Formula; Symmetry; Case; Method; Remark; Result
adsorbate-free AlN(11-20); -; neutral Zn atom on Al's site, calculated in a cell of 1.07 square nanometers; HSE06-D3(BJ)//r²SCAN+rVV10; "r2SCAN+rVV10 missed its lab check; its electronic state is in doubt"; "segregation energy from the fifth atomic layer to the top atomic layer, negative if favourable -1.27 eV; segregation energy from the fifth atomic layer to the second atomic layer (negative if favourable) -0.35 eV; E_seg(5→3), negative when segregation is favoured -0.16 eV; segregation energy from the fifth atomic layer to the fourth atomic layer (negative if favourable) -0.14 eV"
beta-silicon nitride; -; Mg at the Si position next to Ge at the Si position, q = -1, S = 1/2, approximate Cs symmetry; HSE; -; "integrated spin density summed over all Ge sites 0.00 electrons; integrated spin density summed over all Mg sites 0.00 electrons; integrated spin density summed over all N sites 1.00 electrons; integrated spin density summed over all Si sites 0.00 electrons"
monoclinic zirconium dioxide; P21/c, #14; interstitial O next to Hf at the Zr position, charge +1, spin 1/2, about C1 symmetry, nucleus: Zr with 8 O at 2.10 to 2.30 Å, 2.19 Å from the atom with the most spin; DD-PBE0 on HSE06 geometries; "this charge is never the stable one; the isotropic part is numerically unsure by about 3 MHz; the isotropic part lacks core polarization"; a_iso(⁹¹Zr) 8.65 MHz
molybdenum; Im-3m, #229; diffusion of interstitial I, p(I2) = 1 bar, dilute-solution approximation, compound formation neglected; r²SCAN+rVV10 + harmonic transition-state theory on rescaled r²SCAN geometries and vibrations; "not checked against measurements; the small cell strains the interstitial, raising its energy; the small cell strains the saddle, raising its energy"; "base-10 logarithm of the permeability in atoms per meter per second at 100 °C -139.0; base-10 logarithm of the permeability in atoms per meter per second at 400 °C -69.7; base-10 logarithm of the permeability in atoms per meter per second at 800 °C -37.5"
monoclinic HfO2; P21/c; interstitial W, net spin 1 μB at charge +3 and 0 μB at charge +2; DD-r²SCAN; such barriers missed their lab check, and real ones can be far lower; "height of the crossing point above the initial-state minimum in the configuration coordinate diagram, electron capture at q = +3 1.38 eV; non-radiative electron-capture barrier by Marcus theory, starting from charge state +3 1.13 eV"
an extra F atom in amorphous W2C; -; mean over cells, most stable site half filled in equilibrium with ideal F2 gas; PBEsol on rescaled r²SCAN geometries; "not checked against measurements; the glass itself settled at a site, which makes this unsure; a most stable site has a host atom moved to another place, and a lower one may have been missed; the search's rougher settings may have chosen the wrong site or path; a learned potential made the glass"; "gas pressure at 25 °C as log₁₀(p/bar) -50.6; gas pressure at 100 °C as log₁₀(p/bar) -38.7; gas pressure at 400 °C as log₁₀(p/bar) -17.7"
Ru(0001) covered by a quarter monolayer of hcp-hollow O in a (2×2) structure; -; "band of the C-C stretch of CH bonded to two C and Ru (mixed with the bend of CH bonded to two C and Ru; the 2nd highest in wavenumber of 4 such; 2 modes per cell) at the reacting site after the step RuCp2 → Ru(C5H5)* + C5H5*, cell covering 1.0 square nanometres"; GGA-PBEsol; "such values missed their lab check in r2SCAN+rVV10; the product may have lower forms"; intensity-weighted average harmonic wavenumber 1285 1/cm
clean Ti(0001); -; ordered monolayer of the phosphonic acid C4H11O3P (R-PO(OH)2 → RPO3H* + ½ H2, R = butyl), 3.85 molecules/nm², 2 per cell; optB88-vdW on rev-vdW-DF2 geometries; "not checked against measurements; r2SCAN+rVV10's magnetism here may be an artefact; without spin, though the layer may be magnetic"; monolayer formation energy per molecule from the uncoated substrate and the vapor (negative values favorable) -4.34 eV
C substituting for Si at the coincidence interface of tetragonal MoSi2(110) with Ti(0001); -; one impurity atom per 0.71 nm², near-coincidence match of 4:9 surface cells, in-plane rotation 0.1°, misfit accommodated by straining the titanium 2.8% and 2.5%; RPBE; "the same calculation in r2SCAN missed its lab check; an idealized interface, with no sites tried inside the Ti; a lower structure may exist; a lower, rearranged form isn't counted; the conductor would break within itself first"; change in Griffith work of interfacial separation per solute atom (Rice-Wang, negative if embrittling), solute on the titanium fracture surface -1.02 eV
hydroxylated hexagonal La2O3(0001), with 10.0 OH per nm²; -; etch step HCl(g) → Cl (on 2 La) + H (on 1 OH) (HCl splitting its H-Cl bond, starting over La and O), 1.20 nm² cell; r²SCAN+rVV10; "the surface has many forms, and lower ones may exist; the surface is metastable, as it has a lower form"; "vacuum-aligned HOMO level of the starting slab -4.61 eV; pre-reaction lowest unoccupied energy level of the slab with respect to vacuum -0.85 eV; change in outward dipole moment per cell from the initial surface to the adsorbed products -0.57 e Å"
uncoated θ-TaN(0001) whose outermost layer is Ta; -; ordered monolayer of the amine C4H11N (R-NH2 → RNH2*, R = butyl), 4.48 molecules/nm², 1 per cell; rev-vdW-DF2; "this kind of calculation missed its lab check; such changes were mostly too negative"; change in work function after coating (Δφ) -2.78 eV
dissociation of adsorbed PFO into adsorbed PO and F on Rh(100); -; -; RPBE//rev-vdW-DF2; not checked against measurements; reaction energy with each species adsorbed separately -0.08 eV
hydroxylated α-cristobalite SiO2(101) (single silanols, 4.9 OH/nm²); -; "band of the Mo-O stretch of O bonded to Mo and Si (mixed with the Si-O stretch of O bonded to Mo and Si; bend of OH bonded to Si; one mode per cell) at the reacting site before the step O-MoCl4* + BEt3 → O-MoEtCl3* + BEt2Cl (earlier: MoCl5 binds at O-H and loses Cl as HCl), cell covering 1.6 square nanometres"; GGA-PBEsol; -; average length of the stretching bonds 1.792 Å
amorphous ZrO2 on amorphous Al2O3; -; "O atom (bonded to 4 Al at 1.78 to 2.16 Å; 4.9 Å from the defect's centre; 3.3 Å into the amorphous Al2O3 from the interface) at interstitial H (charge +1; 1.8 Å into the amorphous Al2O3 from the interface) in a stack"; r²SCAN ΔSCF on HSE06 geometries; "atoms' shifts narrowly missed their lab check; one small model of the interface"; O 1s core-level shift (CLS) referenced to the same atom in the defect-free cell 0.16 eV
a-GaZnO (Ga:Zn = 5:1); -; "O atom (bonded to 3 Ga; 3.14 Å from the defect) at interstitial H (charge -1; as a hydroxyl; nearest metals Ga at 2.3 Å, Ga at 2.6 Å, Ga at 2.7 Å, Zn at 3.0 Å and Ga at 3.2 Å)"; r²SCAN; "not checked against measurements; a learned potential made the glass; metals trap two of the electrons; includes a lasting rearrangement of the glass; without the cell's charged background, about 0.2 eV higher per unit of positive charge; with the core hole its sign may differ"; "initial-state oxygen 1s core-electron binding energy minus its mean value in the film without defects -0.02 eV; O 1s binding energy shift in the initial-state approximation, relative to the same atom without the defect -0.30 eV"
wurtzite beryllia; P63mc, #186; F at the O position next to B at the Be position, charge -1, C1 symmetry, atom: the defect's B, with 2 O and 2 Be as neighbours; r²SCAN; -; "highest local vibrational mode (LVM) frequency with only this atom allowed to move 872 1/cm; single-atom vibrational frequency along the axis of intermediate stiffness with all other atoms frozen 640 1/cm; Einstein wavenumber along the softest principal axis (all other atoms fixed) 537 1/cm"
gaseous Mo(C6H6)(CO)3; -; name: (benzene)tricarbonylmolybdenum; binary-encounter-Bethe (BEB) theory on G0W0 levels//ωB97X-D3(BJ); not checked against measurements; "electron-impact ionisation rate coefficient for Maxwellian electrons at kT = 2 eV 1.9e-15 m³/s; electron-impact ionisation rate coefficient for Maxwellian electrons at kT = 3 eV 1e-14 m³/s; electron-impact ionisation rate coefficient for Maxwellian electrons at kT = 5 eV 4.9e-14 m³/s; electron-impact ionisation rate coefficient for Maxwellian electrons at kT = 10 eV 2.2e-13 m³/s"
tetragonal rutile stannic oxide; -; vacant Sn site next to Nb at the Sn position, charge -2, spin 1/2, about C1 symmetry, nucleus: Sn with 6 O at 2.02 to 2.07 Å, 2.06 Å from the atom with the most spin; DD-PBE0 on HSE06 geometries; -; spin-up minus spin-down electron count in the atom's Voronoi cell -0.007 electrons
the reaction MoOI4* → MoOI3* + I* on Mo/Si-terminated tetragonal MoSi2(110); -; -; rev-vdW-DF2; -; "length of the breaking Mo-I bond in the transition state 3.82 Å; ν_imag of the transition state (magnitude, slab frozen) 36 1/cm; net Bader charge of the adsorbate at the transition state -1.82 e; zero-point energy correction to the forward activation energy -0.01 eV"
elementary step MoF5* + SiH3* → MoF4* + SiH3F* on Si-terminated Mo5Si3(110); -; -; optB88-vdW//rev-vdW-DF2; this method puts whole depositions too far uphill; reaction energy with each species adsorbed separately 0.02 eV
a-InZnO (In:Zn = 2:1); -; In atom (bonded to 6 O at 2.13 to 2.37 Å), quenched structure 8, no defects; HSE06 on r²SCAN geometries; "such values missed their lab check, which had only other elements; a learned potential made the glass"; ¹¹⁵In nuclear quadrupole coupling constant (C_Q) 165 MHz
a-InGaO (In:Ga = 3:1); -; "O atom (bonded to 4 In; 3.45 Å from the defect) at an O vacancy (charge 0; the missing O was bonded to 3 In; nearest metals In at 1.6 Å, In at 2.2 Å, In at 2.6 Å, In at 2.8 Å and Ga at 3.0 Å)"; HSE06 on r²SCAN geometries; "such values missed their lab check; a learned potential made the glass"; ¹⁷O quadrupole coupling constant (C_Q) -1.45 MHz
amorphous InGaZnO4 with 6.9 OH groups/nm²; -; "Mo atom (in F4Mo; bonded to 4 F, and to 2 O of the surface) of the adsorbed product of the step O-H* + O-MoF5* → (O)2MoF4* + HF (earlier: MoF6 binds at O-H and loses F as HF), areal coverage of 0.86 per square nanometer"; r²SCAN on r²SCAN+rVV10 geometries; "one small patch, and a learned potential made the glass; the surface is metastable, as it has a lower form; the product may have lower forms"; ground-state QTAIM charge of Mo 2.96 e
wurtzite Al0.67Sc0.33N (0001) film on a Mo(110) bottom contact and under a W(110) top contact, electrodes shorted; -; 8 cation planes thick, ordered alloy with zigzag chains of the rarer cation, bcc Mo and bcc W strained to fit the film, abrupt single-domain model, polarized toward the top interface; PBEsol on r²SCAN+rVV10 geometries; not checked against measurements; out-of-plane electric field E_z inside the film (negative if antiparallel to P) 2.2 MV/cm